1. Ga2SbP (I-42d), O on Sb's site: r²SCAN with HSE06 band edges (remark: further charges may be stable) zero phonon line (electron capture at charge +1) 0.85 eV, relaxation energy (electron capture at charge +1) 0.24 eV, mean phonon energy (electron capture at charge +1) 15 meV, lower bound on the Huang Rhys factor (electron capture at charge +1) 15.7, classical barrier to nonradiative capture (electron capture at charge +1) 0.40 eV, emission peak if radiative (electron capture at charge +1) 0.62 eV